With r2SCAN ΔSCF on HSE06 geometries, we obtain for a Ge atom (bonded to 2 O at 1.77 to 1.78 Å and 2 Ge at 2.44 to 2.46 Å; 0.6 Å into the amorphous GeO2 from the interface) in a stack of GeO2 on Ge(001) (remark: atoms' shifts narrowly missed their lab check; one small model of the interface; includes this model's interface dipole) a Ge 2p core-electron binding energy shift (ΔCEBE), with the average inside the germanium set to zero of 0.92 eV.
With DFT-r2SCAN, we obtain for interstitial H adjacent to interstitial H in tetragonal tin(II) oxide (charge 0, C4v symmetry, atom: the other of the defect's two H, with 1 H as neighbours) an Einstein wavenumber ν̃_E in the stiffest direction with the remaining atoms held fixed of 3010 cm⁻¹, a second-highest vibrational wavenumber from the single-atom partial Hessian (all other atoms frozen) of 459 cm⁻¹ and a ν̃_E (softest axis, all other atoms fixed) of 436 cm⁻¹.